First-principles data

Q: What does DFT-PBEsol give for Zr₂CrFe₃ (space group R3̄m) (remark: not the ground state; without LO-TO splitting)?
A: The ω_max(Γ) is 323 1/cm.

Q: What does DFT-PBEsol give for rocksalt hafnium nitride (strained +5.4% in shear between [110] and [001])?
A: The bulk resistivity at room temperature is 11.1 μΩ cm.
As measured, unstrained HfN (cubic, Fm-3m) has a resistivity of 33 μΩ cm (298 K).

Q: What does DFT-PBEsol give for HfPdNiAl (space group P6₃mc) (remark: without LO-TO splitting)?
A: The ω_max(Γ) is 342 1/cm.

Task: estimate the PET-OMat-S (machine-learned potential) result for Hg₂GeSiAs₄ (space group I4̄) (uniaxially strained by +1% along [001]).
Answer: E(ε) − E(0) 0.372 meV atom⁻¹ and uniaxial stress (tension positive) 0.459 GPa

Q: What does DFT-HSE06 give for NaLiSe (space group R3̄m)?
A: The heat of formation is -1.16 eV per atom.

Task: estimate the PET-MAD-S 1.6 (machine-learned potential) result for CaHgCl₂ (space group R3̄m).
Answer: compression modulus 6 GPa

Task: estimate the DFT-PBEsol result for ScCoC₂ (space group Amm2).
Answer: lowest zone-center optical phonon frequency (negative if imaginary) 223.9 1/cm, electron-phonon mass enhancement parameter λ 0.285 and electron MFP at 300 K 5.948 nm

Task: estimate the SevenNet-0 (machine-learned potential) result for TaIrAu (space group Imm2) (remark: doubtful: it relaxed to a cell whose proportions differ from the given one's by over 8%).
Answer: compression modulus 166 GPa

Task: estimate the DFT-r2SCAN result for AlSH (space group P-6m2).
Answer: N(E) within ~0.2 eV of EF 0.131 states/eV per atom

Task: estimate the MVS result for KNaLiVTe4 (space group I-4).
Answer: conduction-band effective mass 0.92 m_0

Task: estimate the DFT-HSE06 result for Nb3W5 (space group Im-3m) (remark: without LO-TO splitting).
Answer: ω_max(Γ) 266 1/cm

Q: What does DFT-r2SCAN give for Pd₂GeSi (space group Pmc2₁) (same cell size and shape as Ni₂GeSi)?
A: The computed band gap is 0.00 eV.

Task: estimate the BEEF-vdW result for Sc3Al2N5 (space group R-3m).
Answer: heat of formation -1.54 eV per atom

Q: What does DFT-r2SCAN give for AgGa3As2S2 (space group P-4m2)?
A: The conduction-band effective mass is 0.10 m_0.

Task: estimate the DFT-PBEsol result for Ta₄Nb₃W (space group P4/mmm) (remark: without LO-TO splitting).
Answer: ω_max(Γ) 211 1/cm

Q: What does PET-OMAD-S (machine-learned potential) give for monoclinic hafnium oxide (uniaxially strained by +1% along [001])?
A: The lattice thermal conductivity (κxx + κyy + κzz)/3 at 300 K is 11.03 W/m-K and the mean phonon thermal conductivity κph at 300 K, excluding phonon-isotope scattering is 11.07 W/m-K.
As measured, unstrained HfO2 (monoclinic, P21/c) has a thermal conductivity of 1.14 W/(m K).

Q: What does DFT-HSE06 give for WPtS₃Se (space group P3m1) (remark: doubtful: it includes the strain energy of another functional's geometry)?
A: The heat of formation is -0.38 eV per atom.

Q: What does MACE-MPA-0 (machine-learned potential) give for NaMgAsO₄ (space group I4̄) (at 20 GPa)?
A: The atomic volume is 11.6 A^3/atom.

Q: What does DFT-HSE06 give for iridium monoboride (space group P6₃/mmc) (remark: without LO-TO splitting)?
A: The ω_max(Γ) is 656 1/cm.

Q: What does DFT-r2SCAN give for ZrCu₂Ge₂ (space group I4/mmm)?
A: The atomic volume is 15.4 A^3/atom.

Task: estimate the DFT-HSE06 result for KNaCdSn (space group F4̄3m).
Answer: computed band gap 0.00 eV

Task: estimate the DFT (LDA) result for GaAsS₄ (space group I4̄) (remark: doubtful: it relaxed to a cell whose proportions differ from the given one's by over 8%).
Answer: compression modulus 28 GPa

Task: estimate the DFT-HSE06 result for Ti5Mo3 (space group Im-3m) (remark: doubtful: it includes the strain energy of another functional's geometry).
Answer: heat of formation 0.06 eV per atom

Q: What does DFT-PBEsol give for Sc₂AlGa (space group Fm3̄m)?
A: The atomic volume is 18.4 A^3/atom.

Task: estimate the SevenNet-0 (machine-learned potential) result for Fe₄Ir (space group I4/m) (uniaxially strained by +1% along [110]).
Answer: lowest zone-center optical phonon frequency (negative if imaginary) 112.0 1/cm

Q: What does DFT-r2SCAN give for K₂Li₂SnTe₄ (space group Fmm2)?
A: The lattice constant a is 12.37 Å, the unit-cell parameter b is 12.51 Å, the c-axis length is 7.506 Å, the ρ_calc is 4.125 g/cm3, the avg. NN distance rNN is 2.962 Å and the d_min(Sn–first shell) is 2.765 Å.

Task: estimate the DFT-PBEsol result for SrAg₄In (space group F4̄3m).
Answer: atomic volume 20.7 A^3/atom

Q: What does optB86b-vdW give for AcLaTl₂S₄ (space group P2/m)?
A: The hole conductivity effective mass (directional harmonic mean) is 0.429 m_0.

Task: estimate the DFT-PBEsol result for InAl3AsSb3 (space group R3m).
Answer: compression modulus 53 GPa

Q: What does DFT-PBEsol give for Sr₄SeS₃ (space group Pm3̄m)?
A: The hole conductivity effective mass (directional harmonic mean) is 0.460 m_0, the polycrystalline shear modulus in the Voigt-Reuss-Hill approximation is 33.07 GPa, the Young's modulus E in the Hill approximation is 81.56 GPa, the ω_max(Γ) of the simulation cell is 200.2 1/cm, the formation energy referenced to the Fm3̄m phases of SrS and SrSe is 11.06 meV atom⁻¹ and the VRH Poisson's ratio is 0.233.

Q: What does DFT-HSE06 give for RbNaAg₂Te₂ (space group P3̄m1)?
A: The lattice constant a is 4.807 Å, the c-axis length is 9.095 Å, the ρ_calc is 5.286 g/cm3 and the avg. NN distance rNN is 3.032 Å.

Task: estimate the MACE-MPA-0 (machine-learned potential) result for HgZn4Te5 (space group R3m) (+3% uniaxial strain along [1-100], other dimensions held) (remark: without LO-TO splitting).
Answer: ω_max(Γ) 173 1/cm